Relaxed structures from a DFT study of one impact of a neutral 50 eV Ar atom on bare Cu(111); incident along the normal, aimed at a point 0.1 Å from the highest Cu atom, on a line that passes 0.10 Å from Cu at the top and 1.36 Å from Cu 2.1 Å below the top

They can include metastable forms, forms that only their symmetry keeps from distorting, and reference structures, such as a clean host or a free molecule. Many lattices were held, and may come from another functional. Learned potentials proposed many of the starting structures, and made any amorphous part.

A slab after an impact (155 Cu atoms), relaxed in r2SCAN with the first 31 atoms held:
155
Lattice="13.0813 5.035 0 -10.9011 8.8113 0 0 0 22.2" pbc="T T F"
Cu 0.727 1.259 2
Cu -1.453 2.518 2
Cu 2.907 2.518 2
Cu -3.634 3.776 2
Cu 0.727 3.776 2
Cu 5.087 3.776 2
Cu 9.448 3.776 2
Cu -5.814 5.035 2
Cu -1.454 5.035 2
Cu 2.907 5.035 2
Cu 7.267 5.035 2
Cu 11.628 5.035 2
Cu -3.634 6.294 2
Cu 0.727 6.294 2
Cu 5.087 6.294 2
Cu 9.448 6.294 2
Cu -5.814 7.552 2
Cu -1.454 7.552 2
Cu 2.907 7.552 2
Cu 7.267 7.553 2
Cu -7.994 8.811 2
Cu -3.634 8.811 2
Cu 0.727 8.811 2
Cu 5.087 8.811 2
Cu -5.814 10.07 2
Cu -1.453 10.07 2
Cu 2.907 10.07 2
Cu -3.634 11.329 2
Cu 0.727 11.329 2
Cu 5.087 11.329 2
Cu 2.907 12.587 2
Cu -0.729 1.259 4.087
Cu -2.905 2.515 4.103
Cu 1.452 2.516 4.082
Cu 5.825 2.522 4.083
Cu -0.722 3.784 4.088
Cu 3.635 3.776 4.079
Cu 7.994 3.787 4.089
Cu -2.901 5.028 4.087
Cu 1.46 5.035 4.086
Cu 5.81 5.035 4.083
Cu 10.179 5.035 4.096
Cu -5.076 6.296 4.082
Cu -0.73 6.296 4.084
Cu 3.634 6.302 4.081
Cu 8.001 6.297 4.112
Cu -7.257 7.546 4.08
Cu 1.453 7.546 4.081
Cu 5.824 7.548 4.083
Cu -2.902 7.552 4.08
Cu -9.442 8.814 4.079
Cu -5.09 8.813 4.081
Cu -0.721 8.815 4.08
Cu 3.64 8.813 4.077
Cu 7.996 8.811 4.091
Cu -7.264 10.074 4.079
Cu -2.905 10.066 4.08
Cu 1.463 10.065 4.078
Cu 5.82 10.065 4.08
Cu -0.732 11.328 4.08
Cu 3.639 11.331 4.079
Cu 1.454 12.579 4.078
Cu 0.004 0.001 6.157
Cu 2.183 1.258 6.154
Cu 0.003 2.524 6.162
Cu 4.362 2.519 6.155
Cu -2.181 3.781 6.184
Cu 2.181 3.784 6.162
Cu 6.553 3.791 6.163
Cu -4.352 5.031 6.165
Cu -0.001 5.032 6.175
Cu 4.366 5.035 6.156
Cu 8.739 5.039 6.193
Cu -6.537 6.295 6.156
Cu -2.171 6.296 6.166
Cu 2.18 6.294 6.163
Cu 6.543 6.299 6.171
Cu 10.911 6.29 6.191
Cu -4.352 7.545 6.158
Cu 4.361 7.547 6.155
Cu 8.733 7.549 6.201
Cu -8.711 7.556 6.156
Cu 0.009 7.551 6.158
Cu -6.527 8.817 6.157
Cu -2.182 8.811 6.157
Cu 2.185 8.815 6.154
Cu 6.552 8.808 6.161
Cu -4.356 10.078 6.157
Cu 0.005 10.061 6.154
Cu 4.376 10.063 6.155
Cu -2.171 11.333 6.16
Cu 2.194 11.33 6.157
Cu 0.012 12.579 6.159
Cu 0.731 1.27 8.231
Cu 2.914 2.521 8.229
Cu 5.088 3.787 8.231
Cu 9.46 3.765 8.244
Cu -5.802 5.025 8.235
Cu 2.903 5.03 8.241
Cu 11.645 5.02 8.246
Cu -3.635 6.29 8.24
Cu 0.729 6.299 8.248
Cu 5.093 6.292 8.233
Cu -1.448 7.545 8.238
Cu 2.921 7.55 8.232
Cu -5.81 7.554 8.233
Cu -7.995 8.815 8.23
Cu -3.625 8.815 8.232
Cu 0.735 8.806 8.23
Cu 5.097 8.809 8.233
Cu -5.811 10.072 8.231
Cu -1.442 10.067 8.232
Cu 2.916 10.062 8.23
Cu -3.631 11.329 8.232
Cu 0.736 11.324 8.232
Cu 5.104 11.329 8.228
Cu 2.926 12.577 8.229
Cu -1.454 2.517 8.255
Cu -3.624 3.777 8.28
Cu 0.721 3.785 8.253
Cu -1.449 5.04 8.276
Cu 7.278 5.034 8.258
Cu 9.466 6.283 8.295
Cu 7.284 7.543 8.256
Cu -0.736 1.266 10.312
Cu 1.45 2.516 10.311
Cu 5.822 2.519 10.308
Cu -0.726 3.781 10.346
Cu 3.631 3.777 10.311
Cu 8 3.771 10.317
Cu 5.807 5.029 10.32
Cu -5.088 6.302 10.314
Cu 3.634 6.301 10.312
Cu 1.454 7.544 10.313
Cu 5.821 7.549 10.313
Cu -7.278 7.562 10.31
Cu -2.908 7.554 10.313
Cu -9.451 8.817 10.305
Cu -5.096 8.813 10.31
Cu -0.72 8.813 10.309
Cu 3.642 8.813 10.311
Cu 7.984 8.818 10.331
Cu -7.266 10.08 10.306
Cu -2.904 10.062 10.311
Cu 1.464 10.061 10.308
Cu 5.815 10.079 10.31
Cu -0.721 11.324 10.317
Cu 3.636 11.331 10.306
Cu 1.457 12.578 10.312
Cu -2.916 2.509 10.379
Cu -2.908 5.037 10.367
Cu 1.455 5.037 10.352
Cu 10.18 5.03 10.369
Cu -0.738 6.295 10.358
Cu 7.99 6.285 10.384
